Within r2SCAN on r2SCAN+rVV10 geometries, reacted N2O (split into N2 (on Ir) and O (on Ir)) on bare Ir(111) slab (0.98 nm⁻² coverage) (remark: other products may be lower) is found to have a work function after adsorption of 5.56 eV. A surface F atom (bonded to 2 Hf; 0.2 Å below the adsorbate-free surface's top heavy atom; one of 3 alike) beside intact adsorbed SiMe2(NMe2)2 on fluorinated monoclinic HfO2(-111), with 18.3 F per nm² (coverage 0.76 per nm²) was studied in r2SCAN on r2SCAN+rVV10 geometries (remark: the surface is metastable, as it has a lower form; a bond of the surface opens), where its ground-state partial charge on F from Bader analysis equals -0.76 e, its Bader charge on F in the core-hole state, including the charge of the hole equals -0.01 e and its spread of initial-state F 1s binding-energy shifts over like sites (maximum minus minimum) equals 0.50 eV. A Zn atom (bonded to 4 O; 3.85 Å from the defect) at an O vacancy holding one H (charge -1; as H on metal; the missing O was bonded to 3 In and 1 Zn; nearest metals In at 2.1 Å, Zn at 2.3 Å, In at 2.5 Å, In at 2.8 Å and Ga at 3.0 Å) in amorphous InGaZnO<sub>4</sub> was studied in DFT (r2SCAN) (remark: not checked against measurements; a learned potential made the glass; it may ionize in a larger cell; metals trap two of the electrons, and in HSE06 such forms are almost never as stable as charge +1; includes a lasting rearrangement of the glass; without the cell's charged background, about 0.2 eV higher per unit of positive charge; with the core hole its sign may differ), where its initial-state Zn 1s binding energy relative to the average for zinc in the defect-free film equals -0.10 eV and its defect-induced initial-state shift in the Zn 1s binding energy of the same atom equals -0.06 eV. Within BEEF-vdW on rescaled rev-vdW-DF2 geometries, Si substituting for one Mo atom at a depth of 1.4 Å in Mo(100) (remark: the same calculation in rev-vdW-DF2 missed its lab check on pure metals) is found to have a substitution energy of Si for Mo relative to bulk Si and bulk Mo of -0.22 eV and an energy change on moving the impurity to this site from an equivalent site 4.6 Å below the surface of -0.13 eV. The reaction O-H* + HfCp(NMe2)3 → O-Hf(C5H5)(NMe2)2* + HNMe2 (HfCp(NMe2)3 = (cyclopentadienyl)tris(dimethylamido)hafnium) on amorphous SiO<sub>2</sub> surface bearing 4.1 OH groups per nm² (10 Pa gas pressure, 1.45 nm² cell) was studied in transition-state theory on rev-vdW-DF2//r2SCAN+rVV10 (remark: this method missed its lab check on sticking probabilities; one patch of a glass that a learned potential made; the slab has a lower form), where its base-10 logarithm of the reverse rate coefficient in s⁻¹ at 250 °C equals 9.4 and its log10 of the reaction probability at 250 °C equals 0.0. the breaking of the Si-N bond in a cluster model of SiCN, Si(NH<sub>2</sub>)<sub>3</sub>-NHSi(CH<sub>3</sub>)<sub>3</sub>, on reaction with H<sub>3</sub>PO<sub>4</sub> in the aqueous phase (3 additional explicit water molecules, 1 M etchant, associative mechanism) was studied in ωB97M-V/C-PCM//B3LYP-D4 (remark: this method missed its lab check; the change with temperature is unreliable; probably overstates the barrier, as another protonated group would leave first; ωB97M-V's Si-N barriers are far below those from measured etch rates), where its base-10 logarithm of the per-bond Eyring rate in s⁻¹ at 80 °C and an etchant concentration of 1 mol L⁻¹ equals 6.5 and its base-10 logarithm of the per-bond Eyring rate in s⁻¹ at 160 °C and an etchant concentration of 1 mol L⁻¹ equals 6.6. Within r2SCAN + T-matrix and Boltzmann transport, Au<sub>Si</sub> in elemental silicon-I (1E20 defects/cc, defect charge -1, free-carrier scattering off) (remark: this method missed its lab check on dopants that give free carriers; rough, as its electronic state depends on the k-points; sensitive to a small gap between the defect's levels) is found to have a κ<sub>lat</sub> at 300 K with the defects modeled as pure mass disorder of 58.8 W/(m·K) and a lattice thermal conductivity κ<sub>L</sub> at 300 K including only the force-constant perturbation of the defect of 64.6 W/(m·K). Within RPBE, the asymmetric 44.4° grain boundary (1 -11 5)/(-1 -1 1) (Σ21) in fluorite CoSi2 (remark: not checked against measurements) is found to have a GB energy of 1 J/m².